Calculated properties

rev-vdW-DF2 predicts that Ir(111) with adsorbed CH₂CC(O)CCHCHC has a nearest-neighbour C_ads–Ir_surf distance of 1.98 Å, a longest C-C bond length in the adsorbate of 1.51 Å and an intra-adsorbate C–O bond length of 1.22 Å.